Calculated properties

When monoclinic C₆H₂N₁₄O₄ in #14 is calculated with r2SCAN + SOC, the valence-band spin-splitting energy is 0.00 meV, the linear-in-k valence-band spin-splitting parameter is 0.00 eV Å, the spin-orbit-induced spin splitting in the conduction band is 0.00 meV and the coefficient α of the linear-in-k spin splitting in the conduction band is 0.00 eV Å.
When rhombohedral Ca2 Mo1 O6 Zn1 in #146 is calculated with r2SCAN + SOC, the valence-band spin-splitting energy is 0.00 meV, the spin-orbit-induced spin splitting in the conduction band is 6 meV and the coefficient α of the linear-in-k spin splitting in the conduction band is 0.11 eV Å.